[hybrid DFT (HSE06)] quartz-type germanium dioxide, Mo interstitial (remark: a lower state may be missing; less sure for a partly filled d or f shell; the host's gap may be too narrow; this method missed its lab check): transition level below conduction band (+1/0) = 1.54 eV, transition level below conduction band (0/-1) = 0.77 eV, transition level below conduction band (-1/-2) = 0.48 eV
[PBEsol ΔSCF on r2SCAN+rVV10 geometries] clean Mo(110), surface Mo atom (bonded to 10 Mo, and to Cl and Al of the adsorbate; 0.1 Å above the adsorbate-free surface's top heavy atom; one of 2 alike) beside reacted AlMeCl2 (split into CH3Al (on Mo) and 2 × Cl (on Mo)), surface concentration Γ = 0.89 nm⁻² (remark: its lab check passed, but had no case like this; other products may be lower): core-level Mo 3d5/2 binding energy (from the Fermi level, calibrated to one measured line) = 227.68 eV, core-level Mo 3d5/2 binding-energy shift (relative to the substrate's own line) = -0.22 eV
[PBEsol (partly with r2SCAN force constants) + T-matrix and Boltzmann transport] beta-silicon nitride, Hf-on-Si substitution, charge state -2, free-carrier scattering neglected, directionally averaged (remark: the same calculation in r2SCAN missed its lab check on dopants that give free carriers; the defect's scattering is probably a little low; this method makes the pure crystal's conductivity far too high; a defect's relative effect may be much too large): threshold defect concentration (lowering the lattice thermal conductivity at 300 K by 10%) = 1.4e+18 cm⁻³, threshold defect concentration (lowering the lattice thermal conductivity at 300 K by 50%) = 2.2e+19 cm⁻³
[DFT (r2SCAN)] Pb2ZrTiO6 in R3m, Ga on Ti's site: distance from the Ga atom to its nearest neighbour, O (charge +1) = 1.95 Å, displacement of the Ga atom from the lattice site (charge +1) = 0.13 Å, distance from the Ga atom to its nearest neighbour, O (charge 0) = 1.97 Å, displacement of the Ga atom from the lattice site (charge 0) = 0.09 Å